{"formula": "Bi2MnS4", "sg": "No. 227", "xc": "r²SCAN+rVV10", "electron effective mass [m_e]": 0.56}
{"formula": "C7H14Cl2N4O2Zn", "sg": "No. 2", "xc": "r²SCAN+rVV10", "electron effective mass [m_e]": 11.00}